Computed values

hexagonal HgO, +1% uniaxial strain along [11-20] / rev-vdW-DF2 / energy relative to the unstrained structure: 0.121 meV per atom / tension-positive uniaxial stress: 0.389 GPa
W$_2$MoCo$_3$ in Pmm2, at 1.5 GPa / PET-OMAD-S (machine-learned potential) / average volume per atom: 12.8 Å^3/atom
Nb$_4$Se$_3$S$_5$ in Cm, Cm order with 50% unlike pairs / HSE06+D3(BJ) (remark: doubtful: it includes the strain energy of another functional's geometry) / total energy minus that of the Cm configuration in which 58% of pairs are unlike: 2.625 meV per atom
La$_3$RuSi in Pm-3m / PET-OMAD-S (machine-learned potential) / bulk modulus B: 53 GPa
Cd$_5$HgS$_3$Te$_3$ in Cm, -1.6% biaxial strain in the (001) plane / HLE17 (remark: doubtful) / harmonic mean of the directional hole effective masses: 0.352 m₀
LaRuVSi2 in I-4m2 / PET-OMat-S (machine-learned potential) / lowest zone-center optical phonon frequency (negative if imaginary): 81.19 cm⁻¹
MgCu$_8$ in I4/mmm / PET-OMAD-S (machine-learned potential) / G$_{VRH}$: 50.09 GPa / E$_{VRH}$: 133.2 GPa / elastic constant C$_{11}$: 217.1 GPa / elastic constant C$_{12}$: 59.22 GPa / elastic constant C$_{13}$: 113.1 GPa / elastic constant C$_{33}$: 165.6 GPa
C$_{26}$H$_{16}$ in P-1 / rVV10 (remark: without LO-TO splitting) / highest optical phonon frequency at Γ: 3106 cm⁻¹
Pt$_2$PdMn$_3$ in P3m1 / r2SCAN (remark: not the ground state) / elastic constant C$_{13}$: 80.34 GPa / elastic constant C$_{33}$: 273.1 GPa / elastic constant C$_{44}$: 43.15 GPa / max. atomic spin moment m$_s$: 4.086 μB / ν$_H$: 0.343 / polycrystalline longitudinal sound velocity: 4.022 km/s
RhNi6Ag in P4/mmm / PBEsol / magnetization M: 0.55 Bohr magnetons per atom
Ta2Mo5 in C2/m / MACE-MPA-0 (machine-learned potential) (remark: without LO-TO splitting) / highest optical phonon frequency at Γ: 239 cm⁻¹
BaVSbO$_6$ in P312 / r2SCAN / E$_{form}$: -2.43 eV atom⁻¹